At the rev-vdW-DF2 level, NiO₂Zn in R3̄m (cell parameters taken from SnZnO₂) shows a net magnetization of 0.48 μB per atom. According to PET-MAD-S 1.6 (machine-learned potential), wurtzite InSb in P63mc (started as wurtzite) has a modulus of rigidity (Hill average) of 20.38 GPa, a Young's modulus (Voigt–Reuss–Hill average) of 52.92 GPa, a C11 of 73.36 GPa, a C12 of 32.33 GPa, a C13 of 23.88 GPa and a C33 of 86.33 GPa. Measurements on InSb (F-43m) find a shear modulus of 23 GPa (isotropic average). Measurements on InSb (zincblende, F-43m) find a Young's modulus of 61.9 GPa (isotropic polycrystal average). At the LDA level, HfTi3N4 in Cmmm (remark: doubtful: it includes the strain energy of another functional's geometry) shows a formation energy per atom of -2.12 eV/atom. At the PBEsol level, a sheet of NaBiCl4 shows an a-axis length of 4.048 angstrom, a unit-cell parameter b of 7.176 angstrom, a mean distance to the closest neighbouring atom of 2.711 angstrom, a vertical distance between the top and bottom atoms of 3.081 angstrom, a min. Cl–1NN distance of 2.663 angstrom and a distance from Cl to its farthest first-shell neighbor of 2.959 angstrom. According to PBE, O₆SnTi₂ in C2 ((001) biaxial strain, ε = +1.5%) has a volume per atom of 20.5 Å³/atom. According to PET-OMat-S (machine-learned potential), O₆Pb₂TaTi in Pmm2 has a bulk modulus B_0 of 150 GPa. According to PBE+D3(BJ), S₄SbV in P6̄m2 has an a-axis length of 3.344 angstrom, a c lattice constant of 11.90 angstrom, a mass density of 4.335 g cm⁻³ and a mean distance to the closest neighbouring atom of 2.504 angstrom. At the EAM (force field) level, W2Mo in P-3m1 (+0.75% biaxial strain in the (0001) plane) shows a frequency of the lowest Γ-point optical mode (negative values denote imaginary frequencies) of 140.0 cm⁻¹. According to PBEsol, LiO₆RbTa₂ in Fm3̄m (at p = 2.5 GPa) has a bulk modulus B_0 of 216 GPa. According to SevenNet-l3i5 (machine-learned potential), AuFeV₆ in Pm3̄ has a modulus of rigidity (Hill average) of 50.62 GPa, a Young's modulus (Voigt–Reuss–Hill average) of 138.6 GPa, a C11 of 234.2 GPa, a C12 of 146.4 GPa, a C44 of 55.68 GPa and a Poisson's ratio (Voigt–Reuss–Hill average) of 0.369. At the LDA level, SiSn in I4̄m2 shows a volume per atom of 20.6 Å³/atom. At the PBE level, FO₇Sb₃ in Cmmm ((010) biaxial strain, ε = +1%) shows a distance from O to its farthest first-shell neighbor of 2.126 angstrom and a lattice strain perpendicular to the (010) planes of -0.334 %. At the BLYP level, a two-dimensional crystal of diantimony trisulfide (+0.8% uniaxial strain along the shortest lattice vector) shows an electron affinity χ of 4.96 eV. According to rev-vdW-DF2, B₃GaN₂P₂ in P6̄m2 has an electron effective mass of 0.36 m0. According to HSE06@PBE, a sheet of PbSn3O4 (remark: doubtful) has an ionization potential of 5.39 eV. According to PBE, GaN₂Y in P4̄m2 has a volume per atom of 15.0 Å³/atom.